DFT results

1. MgZnSe2 in P63mc: PET-OMAD-S+D3(BJ) (machine-learned potential) bulk modulus 57 GPa